Computed values

When the (110) surface of VWGe4 (P4/mmm) (4.6 Å film) is calculated with HSE06 hybrid DFT, the calculated band gap is 0.00 eV.
We ran MACE-MPA-0 (machine-learned potential) on Ir3Co (R-3m) and found that its average volume per atom is 13.8 Å³ per atom.